Computed values

r2SCAN + a Boltzmann size-effect model predicts that epsilon1-tricopper germanide (space group Pmmn) ((100) top surface, current along [001], single crystal, fully diffuse surfaces, setting with a < b) (remark: not checked against measurements; its bulk resistivity comes from a calculation that missed its lab check) has a 295 K resistivity of a 5 nm-thick film of 18.6 μΩ-cm, a 295 K resistivity of a 10 nm-thick film of 14.2 μΩ-cm and a 295 K resistivity of a 20 nm-thick film of 11.8 μΩ-cm.
LAK + Boltzmann transport with a constant mean free path predicts that IrPdB (space group Fdd2) (r2SCAN-optimized geometry with lattice parameters c < a < b) (remark: not checked against measurements) has a transverse orbital magnetoresistance Δρ/ρ at Bλ = 100 T nm (averaged over three axes) of 1.7 %, a transverse orbital magnetoresistance Δρ/ρ at Bλ = 1000 T nm (averaged over three axes) of 51 %, a longitudinal orbital MR (three-axis average, field × mean free path = 100 T nm) of 0.96 % and a longitudinal orbital MR (three-axis average, field × mean free path = 1000 T nm) of 22 %.
r²SCAN gives an O atom (bonded to 2 In and 2 Zn at 1.95 to 2.30 Å) in amorphous In-Ga-Zn oxide (In:Ga:Zn = 3:1:2) (defect-free, quenched sample 3) (remark: such values missed their lab check; a learned potential made the glass; the sign means little, as η is near 1) a ¹⁷O quadrupole coupling constant (C_Q) of 2.54 MHz and a η (EFG) of 0.90.
HSE06+D3(BJ)//r2SCAN+rVV10 gives Pd_6 cluster on the clean AlN(10-10) surface (lowest-energy isomer identified, without surface reaction) (remark: the same calculation in r2SCAN+rVV10 missed its lab check; a larger cell may hold a lower, longer shape) an energy gain per atom on clustering of isolated adatoms (positive if clustering is favourable) of 0.35 eV, an E_bind per atom, free-atom reference (positive = stable) of 3.08 eV and an energy required to break up into separate 4- and 2-atom clusters on the surface of 0.80 eV.
ωB97X-D3(BJ) predicts that gaseous AuCl(NH3)⁻ (doublet, in loosely held pieces, anion of: amminechlorogold) has a Hirshfeld charge q(Au) of -0.37 e, a Hirshfeld charge q(Cl) of -0.52 e, a Hirshfeld ρ_s(Au) of 0.83 and a Hirshfeld ρ_s(Cl) of 0.15.
HSE predicts that substitutional Cu on the Zr site in baddeleyite (zirconium(IV) oxide) (charge +1, spin 1, about C1 symmetry, nucleus: O with 3 Zr at 2.04 to 2.19 Å, 2.85 Å from the atom with the most spin) (remark: a lower, rearranged state exists) has an integrated p spin density inside the atomic PAW sphere of 0.023 electrons.
B2GP-PLYP-D3(BJ)//ωB97X-D3(BJ) gives the gas-phase dissociation GeH3(NiPr2) → GeH2(NiPr2) + H (remark: not checked against measurements) a bond dissociation energy at 0 K of 3.25 eV.
ωB97M-V//ωB97X-D3(BJ) gives the gas-phase dissociation W(CO)4(SMe2)⁻ → W(CO)4⁻ + Me2S (remark: not checked against measurements) a ΔE_diss(0 K) of 1.16 eV.